First-principles data

| Crystal | Space group | System | Theory | Remark | net magnetic moment μ [μB/atom] | observed |
|---|---|---|---|---|---|---|
| calcium manganese chloride CaMnCl4 | No. 10 | 2D slab, 2-layer slab | LDA | - | 0.83 | - |
| Mg-Sc-Co compound MgSc2Co | No. 123 | (110) slab, 4.4 Å thin film | HSE06 | - | 0.00 | - |
| ThCr2Si2-type Fe2HoSi2 | - | - | r²SCAN | doubtful: it relaxed to a cell whose proportions differ from the given one's by over 8% | 1.80 | - |
| Mn2CoO6 | C2/m | sheet, 2 layers | rVV10 | not the ground state | 0.74 | - |
| barium iron phosphide BaFeP | No. 129 | (100) slab, 5.7 Å thin film | PBEsol | - | 0.20 | - |
| Mn-Hg compound Mn2Hg5 | - | (100) surface slab, thickness ≈ 10 Å | HSE06 | - | 1.24 | - |
| PdCrO4 | I41md | (100) surface, 9.5 Å film | PBEsol | - | 0.17 | - |
| TiFeCoGa | F-43m | (110) surface, 6.1 Å film | PBEsol | - | 0.25 | - |
| Sc3MnAl3Si2 | P-62m | (10-10) surface, 5.7 Å film | HSE06 | not the ground state | 0.39 | - |
| praseodymium gold silicide PrAu2Si2 | No. 139 | (100) slab, 8.5 Å thin film | PBEsol | - | 0.46 | - |
| Ag3MnF7 | Cm | - | PBEsol | - | 0.27 | - |
| praseodymium cobalt silicide PrCo2Si2 | No. 139 | - | MS-PBEl | - | 0.05 | - |
| MnAu4Ag | P4/mmm | (101) surface, 12.5 Å film | PBEsol | not the ground state | 0.70 | - |
| Mn-Fe-Pd-Ni compound Mn2FePdNi2 | No. 99 | (110) slab, 7.7 Å thin film | r²SCAN | - | 2.18 | - |
| Fe2La2O3S2 | No. 139 | (100) slab, 7.9 Å thin film | PBEsol | - | 0.59 | - |
| Fe-Pt compound Fe8Pt | No. 139 | (100) slab, 12.8 Å thin film | vdW-DF2 | - | 2.16 | - |
| BiMnO3 | Pnma | - | r2SCAN+rVV10 | - | 0.80 | BiMnO3 (monoclinic perovskite, C2/c): saturation moment per atom 0.72 μB |
| iron cobalt silicide Fe4CoSi | No. 123 | (101) slab, 10.6 Å thin film | r²SCAN | - | 2.02 | - |
| Ba2SrV3O9 | P-3m1 | - | r²SCAN | - | 0.20 | - |
| AuCu3-type GaPu3 | - | - | PBEsol+SOC | not the ground state | 3.52 | - |
| Mn-Ni compound Mn3Ni2 | No. 123 | - | AM05 | - | 2.38 | - |
| monoclinic wolframite-type WCuO4 | - | (001) slab, 10.0 Å thin film | r²SCAN | not the ground state | 0.17 | - |
| strontium iron niobium oxide Sr2FeNbO6 | No. 14 | - | HISS | not the ground state | 0.50 | - |
| Co-Ni compound Co2Ni | No. 141 | (001) slab, 5.2 Å thin film | BEEF-vdW | doubtful | 1.44 | - |
| Ta-Mo compound Ta5Mo2 | - | (0001) surface slab, slab thickness ca. 13 Å, Miller indices {111} in the underlying cubic lattice, V substitution at the outermost Ta positions | PBEsol | - | 0.25 | - |
| Mn-Fe compound MnFe8 | No. 139 | - | WC | - | 1.92 | - |
| Ta-Au compound TaAu | - | (101) surface slab, slab thickness ca. 12 Å, Miller indices {111} in the underlying cubic lattice, V substitution at the outermost Ta positions | GAM | - | 0.64 | - |
| manganese silicide Mn3Si | No. 166 | - | HSE06 | - | 3.18 | - |
| Fe-In compound Fe3In | No. 194 | - | SOGGA | - | 1.73 | - |
| YCrO4 | I41/amd | - | HSE06 | - | 0.17 | - |
| Cr2CoB2 | P4/mbm | (101) surface, 7.8 Å film | HISS | - | 1.27 | - |
| Ba2VO4 | I4/mmm | (001) surface, 6.6 Å film | HSE06 | - | 0.14 | - |